Compound	Space group	Method	B_0 [GPa]
Sc2InAl2N5	R-3m	PET-OMAD-S (machine-learned potential)	213
CaAgI5Br	P1	DFT-HSE06	12
AgAlSiTe3Se	P1	PET-OMAD-S (machine-learned potential)	32
TaV2N3	R32	DFT-PBEsol	355
Mo3As2P	P-62c	DFT-HSE06	224
Y2TaVO8	I-4m2	DFT-PBEsol	139
Ca2SnI6	C2/m	rVV10	16
Hf4Nb4ZnIn	Cmmm	DFT-PBEsol	133
Sr2Sc2O5	C2/m	DFT-PBEsol	86
ScInY2N4	C2/m	DFT-PBEsol	179
SrTaIr2Al	I-4m2	PET-MAD-S 1.6 (machine-learned potential)	124
CuNb2S5O	P1	DFT-PBEsol	44
Zr3TiBi2As2	P3m1	PET-OMat-S (machine-learned potential)	96
PbWO3	Pm-3m	DFT-PBEsol	220
Ca2MgO3	P-3m1	MACE-MPA-0 (machine-learned potential)	115
NaAg3TiS4	P-43m	DFT-PBEsol	41
In3Al3P2As4	P3m1	DFT-PBEsol	67
CsSrBiBr6	P312	DFT-PBEsol	9
TiIrZnAl	F-43m	PET-MAD-S 1.6 (machine-learned potential)	162
NiPd5	P-62m	SevenNet-l3i5 (machine-learned potential)	173
TiWCN	I41md	PET-OMat-S (machine-learned potential)	279
Sc2RuIr	P4/mmm	DFT-r2SCAN	167
NaLi3Cl4	Imm2	DFT-PBEsol	25
K5NaO2Po	P4/mmm	DFT-PBEsol	20